Q: What does HSE06+BSE give for KNa2O4V in I-42m, tetragonal?
A: The lowest direct exciton binding energy is 2.823 eV, the energy of the first bright exciton is 3.163 eV and the index of refraction n at a wavelength of 589 nm accounting for electron-hole attraction is 1.747.

Task: estimate the PET-OMAD-S (machine-learned potential) result for Al2IrMg4Pt in P-6m2, hexagonal.
Answer: E_f -0.59 eV/atom